AB-type thermal ALD of MoSi₂ on silicon-terminated hexagonal MoSi₂(101̄1) (A = MoO₂Cl₂, B = SiH₃Cl), doses: 10 Pa for 2 s then 100 Pa for 10 s, with 5 s purges | a mean-field microkinetic model on rev-vdW-DF2 (worse than guessing on published processes) (remark: this model missed its lab check; some by-products' volatility is assumed; saturation is unsure, as dense layers rebuild the surface; no growth of MoSi2, with solid SiO2 favoured; that may be false, as this functional puts deposition too far uphill) | net Mo growth per cycle at 100 °C: 0.011 atoms/nm² | net Si growth per cycle at 100 °C: 0.021 atoms/nm²